Calculated properties

* Bi2O3 (space group Pa-3): r²SCAN magnetization M 0.0 μB/atom
* Zn2SiO4 (space group Pbca): HSE magnetization M 0.0 μB/atom
* InS (space group P31m): r²SCAN magnetization M 0.0 μB/atom
* InLiS2 (space group Fd-3m): r²SCAN magnetization M 0.0 μB/atom